Computed values

We ran DFT-r2SCAN on iron diarsenide (No. 58) and found that its pressure coefficient of the highest zone-center phonon frequency is 3.85 cm⁻¹ per GPa, its Grüneisen parameter γ of the highest Γ-point mode is 1.69, its pressure coefficient of the highest-frequency Raman mode is 2.65 cm⁻¹ per GPa, its smallest zone-centre mode Grüneisen parameter γi (ω > 50 cm⁻¹) is 0.86, its bulk modulus under hydrostatic pressure is 149 GPa and its frequency of the highest optical mode at q = 0 neglecting LO–TO splitting is 338 1/cm. We ran DFT-r2SCAN on lithium scandate (No. 141) and found that its pressure coefficient of the highest zone-center phonon frequency is 2.71 cm⁻¹ per GPa, its Grüneisen parameter γ of the highest Γ-point mode is 0.59, its pressure coefficient of the highest-frequency Raman mode is 2.71 cm⁻¹ per GPa, its bulk modulus under hydrostatic pressure is 114 GPa and its frequency of the highest optical mode at q = 0 neglecting LO–TO splitting is 524 1/cm.